Computed values

Ba3As2Bi (P-62m, No. 189) was studied in r2SCAN (remark: without LO-TO splitting), where its highest zone-center phonon frequency equals 191 cm-1.

In4AlPSb4 (R3m, No. 160) was studied in r2SCAN, where its density of states within about 0.2 eV of the Fermi level equals 0.032 states/eV per atom.